- orthorhombic VMo (space group Pmmn, No. 59), Ta_V (next to 8 Mo and 6 V), 12.5% Ta-doped: HSE06 hybrid DFT near-Fermi-level density of states (DOS, window half-width ≈ 0.4 eV) 0.639 states/eV per atom
- orthorhombic BaCoGa₄ (space group Pmma, No. 51): optPBE-vdW near-Fermi-level density of states (DOS, window half-width ≈ 0.4 eV) 0.492 states/eV per atom
- tetragonal Ni₅GaBi (space group P4/mmm, No. 123), neutral Ni_Ga, 28-atom host supercell: optB86b-vdW near-Fermi-level density of states (DOS, window half-width ≈ 0.4 eV) 1.039 states/eV per atom, spin polarisation of the electronic states near the Fermi level -7.43 %, M_tot per cell 1.307 μ_B, largest local spin magnetic moment μ_spin 0.356 μ_B
- Ir2AuTe4 (space group Fd-3m), neutral Ir vacancy, 56-atom cell: r2SCAN+SOC near-Fermi-level density of states (DOS, window half-width ≈ 0.4 eV) 0.384 states/eV per atom